Task: estimate the r²SCAN+D3(BJ)-ATM result for LiYCl₄ [No. 12] (uniaxial strain ε = +2% along [010]).
Answer: E_strain 1.522 meV per atom and uniaxial stress σ (positive in tension) 0.964 GPa